r2SCAN gives Ba3TeO6 (R-3) a volume of 17.1 Å3/atom. r2SCAN predicts that Y<sub>2</sub>Hf<sub>2</sub>O<sub>7</sub> pyrochlore has a CBM effective mass of 0.72 mₑ. r2SCAN gives monoclinic PdIn<sub>3</sub>Sn (C2/m, no. 12) a DOS at E<sub>F</sub> of 0.40 per eV per atom. r2SCAN+U predicts that Zn3Al4Cr2O12 (C2/m) has a VB effective density of states at 300 K of 4.1e+20 cm^-3, an energy offset ΔE to the next same-spin valence band of 0.07 eV and an energy distance to the opposite-spin VBM of 0.06 eV.